DFT results

## double perovskite La₂MgPtO₆
DFT-r2SCAN results
shear modulus: 71.3 GPa
Young's modulus: 186 GPa
Poisson's ratio (μ): 0.30
crystallographic density Dx: 7.89 g/cm³
K: 156 GPa
universal anisotropy factor AU: 0.35

## ScPd₃In₂ in P-3m1, #164
DFT-r2SCAN results
n(In 5p) per atom summed over filled states: 2.3
EF-referenced center of mass of the occupied In 5p partial DOS: -3.34 eV

## LiSrScF₆ in P-31c, #163
DFT-r2SCAN results
Vzz at the F nucleus: 2.08 ×10²¹ V/m²
EFG asymmetry parameter η at the F site: 0.77

## ScHf₂Pd₄Ge₄ in Immm, #71
DFT-r2SCAN results
n(Sc 3d) per atom summed over filled states: 1.8
EF-referenced center of mass of the occupied Sc 3d partial DOS: -1.87 eV
n(Hf 5d) per atom summed over filled states: 2.9
EF-referenced center of mass of the occupied Hf 5d partial DOS: -2.79 eV
n(Pd 4d) per atom summed over filled states: 9.2
EF-referenced center of mass of the occupied Pd 4d partial DOS: -3.95 eV

## Rb₂NaTl₃Br₆ in C2/m, #12
r2SCAN+rVV10 results
distance between the nearest sodium and bromine atoms: 3.01 Å
distance between the nearest thallium and bromine atoms: 3.25 Å
distance between the nearest rubidium and bromine atoms: 3.34 Å

## tetragonal rutile VO₂
r2SCAN+U results
μ_V: 0.82 μ_B
μ_O: -0.05 μ_B

## InCrTaO₆ in P4₂nm, #102
r2SCAN+U shifted to the HSE06 gap results
long-wavelength index of refraction: 2.39
high-frequency relative permittivity: 5.73
n(589 nm): 2.77
birefringence Δn at long wavelengths: 0.107
birefringence value (Δn) at λ = 589 nm: 0.255
absorption threshold for vertical transitions at α = 1 μm⁻¹: 1.84 eV

## Sc6Ag5Ga in Cmmm
DFT-r2SCAN results
real part of the dielectric function at 633 nm: -1.3
Im(ε) at 633 nm: 8.5